First-principles data

Compound; Space group; System; Functional; Remark; Isotropic ²⁷Al HFCC [MHz]; ²⁷Al anisotropic hyperfine constant b (A∥ = a + 2b) [MHz]
corundum (aluminum oxide); -; Rh_{i} center, charge +2, spin 1/2, about Ci symmetry, nucleus: Al with 6 O at 1.81 to 2.08 Å, 2.86 Å from the atom with the most spin, mean of 2 alike; PBEsol on HSE06 geometries; the isotropic part lacks core polarization; -1.55; 0.61
wurtzite aluminum nitride; P63mc; nearest-neighbor B_{Al}–Ga_{Al} pair, charge +1, spin 1/2, about C1 symmetry, nucleus: Al with 4 N at 1.87 to 1.90 Å, 1.9 Å from the atom with the most spin; hybrid DFT (HSE06); the isotropic part lacks core polarization; -24.5; 1.39
C; Fd-3m; Al on C's site next to Al on C's site, charge +1, spin 1/2, about Cs symmetry, nucleus: Al with 9 C at 1.78 to 2.13 Å and 1 Al at 2.19 Å, part of the defect, 3.56 Å from the atom with the most spin; hybrid DFT (HSE06); the isotropic part lacks core polarization; -6.67; 1.55